Compound & System & Method & Remark & Result \\
\hline
amorphous Ga-Zn-O with Ga:Zn = 5:1 & Zn atom (bonded to 4 O; 3.65 Å from the defect) at interstitial H (charge +1; as a hydroxyl; nearest metals Ga at 2.5 Å, Ga at 2.6 Å, Ga at 3.1 Å, Ga at 3.4 Å and Ga at 3.5 Å) & r²SCAN & not checked against measurements; a learned potential made the glass; without the cell's charged background, about 0.2 eV higher per unit of positive charge; with the core hole its sign may differ & initial-state zinc 1s core-electron binding energy minus its mean value in the film without defects -0.03 eV; ΔE$_B$(Zn 1s, initial state) with respect to the same site in the defect-free cell 0.05 eV \\
In-Ga-Zn oxide (amorphous, 3:1:1 metal atomic ratio) & O atom (bonded to 3 In and 1 Ga; 3.99 Å from the defect) at an O vacancy (charge 0; the missing O was bonded to 2 In and 1 Ga; nearest metals In at 1.4 Å, Ga at 1.8 Å, In at 2.9 Å, In at 3.3 Å and Zn at 3.5 Å) & LAK on r2SCAN geometries & such values missed their lab check; a learned potential made the glass; includes a lasting rearrangement of the glass & ¹⁷O quadrupole coupling C_Q (eQV_zz/h) -2.31 MHz \\
initially clean buckled-dimer Si(100)-p(2×2) with 13.5 F atoms added per nm² & one impact of a neutral 25 eV Xe atom, along the normal, aimed 0.1 Å from the highest Si atom, closest distance of the line 1.30 Å to F 0.8 Å above the top and 1.50 Å to F 0.6 Å above the top, with the slab at 0 K, depths taken from the host's highest atom, positive beneath, negative above & r2SCAN molecular dynamics & one trajectory, not a mean & nearest-neighbor distance of the projectile at t = 88.8 fs 2.71 Å; nearest-neighbor distance of the projectile at t = 130.3 fs 2.80 Å; nearest-neighbor distance of the projectile at t = 213.8 fs 2.83 Å; nearest-neighbor distance of the projectile at t = 340.7 fs 3.10 Å; nearest-neighbor distance of the projectile at t = 466.7 fs 3.70 Å; nearest-neighbor distance of the projectile at t = 550.7 fs 3.87 Å \\
cubic Dy$_2$O$_3$ & Ru$_\text{i}$ center & DD-RSH-CAM & a lower state may be missing; less sure for a partly filled d or f shell; the host's gap may be too wide; this method missed its lab check & ε(+4/+3) − E$_v$ 1.34 eV; E$_c$ − ε(+4/+3) 5.39 eV; ε(+3/+2) − E$_v$ 2.32 eV; E$_c$ − ε(+3/+2) 4.41 eV; ε(+2/+1) − E$_v$ 4.49 eV; E$_c$ − ε(+2/+1) 2.24 eV \\
the gas-phase dissociative electron attachment e⁻ + Ir(Me-amd) → Ir + Me-amd⁻ & Me-amd: N,N'-dimethylacetamidinato & CCSD(T)//ωB97X-D3(BJ) & not checked against measurements; includes a large, rough spin-orbit shift & thermochemical threshold at 0 K 1.43 eV \\
GaN & Mg$_\text{Ga}$–Zn$_\text{Ga}$, charge -1, spin 1/2, about C1 symmetry, nucleus: N with 3 Ga at 1.92 to 1.94 Å and 1 Zn at 2.01 Å, 3.15 Å from the atom with the most spin & HSE & - & isotropic hyperfine parameter A$_{iso}$ of ¹⁴N 10.8 MHz; ¹⁴N anisotropic hyperfine constant b (A∥ = a + 2b) 6.71 MHz; e²Qq/h (¹⁴N) 0.64 MHz; EFG asymmetry parameter η 0.55; integrated spin magnetization in the atom's Voronoi volume 0.128 electrons; s-projected spin magnetization within the atom's PAW sphere 0.005 electrons \\
O interstitial defect near the Al$_2$O$_3$–Al$_{0.25}$Ga$_{0.75}$N(0001) interface & 4.8 Å into the Al0.25Ga0.75N from interface 1, the Ga face, (0001), of Al0.25Ga0.75N against Al2O3, bonded to 2 Al + 2 Ga at charge +2, bonded to 3 Al at charge -2 & HSE & one site in one model; the defect moves or rebonds away from this site & net spin moment, q = 0 0.00 μ_B; shortest interatomic distance from the O atom to a bonded neighbour, N, charge state 0 1.445 Å; IAO-based partial atomic charge on O at total charge 0 -0.57 e \\
zircon-type ZrSiO$_4$ & V$_\text{Si}$ center, N↑ − N↓ equivalent to 0 μB at q = -2 and 1 μB at q = -3, higher-lying local minimum at q = -2 & DD-r2SCAN & one charge is never the lowest (negative U); a lower electronic state was found; one vibration describes it poorly; the carrier moves to other atoms on the way, and a lower barrier may exist; such barriers missed their lab check, and real ones can be far lower & classical activation energy for electron capture at charge -2, from the CC diagram 0.01 eV; activation barrier for capture of an electron at charge -2, Marcus model 0.12 eV \\